First-principles data

compound; system; method; remark; metal off-center displacement along the metal–oxygen chain axis [angstrom]
single layer of NbOI2-structured NbOFCl with Cl and F alternating on the bridging sites and the metal atoms paired across Cl; optimized after seeding polar displacements; r2SCAN; "the same calculation in r2SCAN+rVV10 missed its lab check; another form is lower than the polar one"; 0.118